[DFT-r2SCAN] tetragonal ScMn2Ga5 (P4/mmm): theoretical density = 6.66 g cm⁻³, ΔE vs. competing phases = 33 meV/atom, cohesive energy of the solid = 3.43 eV/atom, density of states at the Fermi energy = 0.46 per eV per atom
[DFT-r2SCAN] hexagonal LaIrSn (P-62m): theoretical density = 10.80 g cm⁻³, ΔE vs. competing phases = -57 meV/atom, cohesive energy of the solid = 5.66 eV/atom, density of states at the Fermi energy = 0.70 per eV per atom
[DFT-r2SCAN] hexagonal strontium digallide (P6/mmm): theoretical density = 4.90 g cm⁻³, cohesive energy of the solid = 3.09 eV/atom, density of states at the Fermi energy = 0.385 per eV per atom
[DFT-r2SCAN] tetragonal perovskite strontium stannate: theoretical density = 6.38 g cm⁻³, ΔE vs. competing phases = 7 meV/atom, cohesive energy of the solid = 5.19 eV/atom; vs measured: SrSnO3 (orthorhombic, Pnma): density = 6.56 g/cm³ (powder, X-ray density)
[DFT-r2SCAN] tetragonal CaY2O2 (I4/mmm): theoretical density = 3.15 g cm⁻³, ΔE vs. competing phases = 71 meV/atom, cohesive energy of the solid = 5.71 eV/atom, density of states at the Fermi energy = 0.57 per eV per atom
[DFT-r2SCAN] triclinic Mn4Al11 (P-1): theoretical density = 4.02 g cm⁻³, ΔE vs. competing phases = 9 meV/atom, cohesive energy of the solid = 3.72 eV/atom, density of states at the Fermi energy = 0.30 per eV per atom
[DFT-r2SCAN] cubic RbSrBO3 (P2_13): theoretical density = 3.36 g cm⁻³, ΔE vs. competing phases = 35 meV/atom, cohesive energy of the solid = 5.55 eV/atom
[DFT-r2SCAN] α-barium pentafluoroaluminate: theoretical density = 4.59 g cm⁻³, ΔE vs. competing phases = -6 meV/atom, cohesive energy of the solid = 5.50 eV/atom; vs measured: density = 4.53 g/cm³ (α, orthorhombic, powder)
[r2SCAN+rVV10] breyite (calcium metasilicate): theoretical density = 3.12 g cm⁻³, ΔE vs. competing phases = 8 meV/atom, cohesive energy of the solid = 6.43 eV/atom; vs measured: density = 2.899 g/cm³ (pseudowollastonite (triclinic), 298 K)
[DFT-r2SCAN] monoclinic HgCd2Te3 (Cc): theoretical density = 6.33 g cm⁻³, ΔE vs. competing phases = 4 meV/atom, cohesive energy of the solid = 2.01 eV/atom
[DFT-r2SCAN] monoclinic Ag2HgSiSeS3 (Cm): theoretical density = 5.56 g cm⁻³, ΔE vs. competing phases = 29 meV/atom, cohesive energy of the solid = 3.17 eV/atom
[vdW-DF-cx] NdOsBr (P-3m1): theoretical density = 8.28 g cm⁻³, ΔE vs. competing phases = 21 meV/atom, density of states at the Fermi energy = 0.45 per eV per atom
[DFT-r2SCAN] hexagonal Nb2Fe3Ga (P6_3/mmc): theoretical density = 8.43 g cm⁻³, ΔE vs. competing phases = 7 meV/atom, cohesive energy of the solid = 5.14 eV/atom, density of states at the Fermi energy = 0.98 per eV per atom
[DFT-r2SCAN] trigonal Li2CeN2 (P-3m1): theoretical density = 5.02 g cm⁻³, ΔE vs. competing phases = -145 meV/atom, cohesive energy of the solid = 4.46 eV/atom
[r2SCAN+rVV10] tetragonal In2Te (P4/nmm): theoretical density = 6.78 g cm⁻³, ΔE vs. competing phases = 110 meV/atom, cohesive energy of the solid = 2.78 eV/atom, density of states at the Fermi energy = 0.24 per eV per atom; vs measured: In2Te (phase not stated): density = 6.47 g/cm³
[r2SCAN+U] monoclinic Pb2CrF7 (P2_1/c): theoretical density = 6.96 g cm⁻³, ΔE vs. competing phases = -6 meV/atom
[r2SCAN+rVV10] monoclinic arsenic triselenide (C2/m): theoretical density = 5.31 g cm⁻³, ΔE vs. competing phases = 13 meV/atom, cohesive energy of the solid = 2.96 eV/atom; vs measured: As2Se3 (amorphous): density = 4.62 g/cm³ (bulk glass); As2Se3 (phase not stated): cohesive energy = 2.93 eV per atom (heats of formation)
[DFT-r2SCAN] rhombohedral HgAl2Sb2O7 (R32): theoretical density = 5.59 g cm⁻³, ΔE vs. competing phases = 221 meV/atom, cohesive energy of the solid = 4.64 eV/atom
[DFT-r2SCAN] rock-salt hafnium nitride: theoretical density = 13.80 g cm⁻³, ΔE vs. competing phases = 39 meV/atom, cohesive energy of the solid = 7.45 eV/atom, density of states at the Fermi energy = 0.30 per eV per atom; vs measured: density = 14 g/cm³ (theoretical density), cohesive energy = 7.57 eV per atom (cubic, atomization energy from thermochemical data at 298 K)
[DFT-r2SCAN] tetragonal Ta4Fe4Si7 (I4/mmm): theoretical density = 9.69 g cm⁻³, ΔE vs. competing phases = -8 meV/atom, cohesive energy of the solid = 6.02 eV/atom, density of states at the Fermi energy = 0.45 per eV per atom
[DFT-r2SCAN] hexagonal ThNi2H6 (P-62m): theoretical density = 8.17 g cm⁻³, ΔE vs. competing phases = 305 meV/atom, cohesive energy of the solid = 3.35 eV/atom, density of states at the Fermi energy = 0.39 per eV per atom
[DFT-r2SCAN] orthorhombic Mg2Pt4Si3 (Cmce): theoretical density = 10.80 g cm⁻³, ΔE vs. competing phases = 42 meV/atom, cohesive energy of the solid = 5.24 eV/atom, density of states at the Fermi energy = 0.32 per eV per atom
[r2SCAN+U] monoclinic MnSn(PO4)2 (P2_1/m): theoretical density = 4.07 g cm⁻³, ΔE vs. competing phases = 32 meV/atom
[DFT-r2SCAN] hexagonal ZrRh6Ge3P (P-6m2): theoretical density = 9.82 g cm⁻³, ΔE vs. competing phases = 32 meV/atom, cohesive energy of the solid = 5.58 eV/atom, density of states at the Fermi energy = 0.45 per eV per atom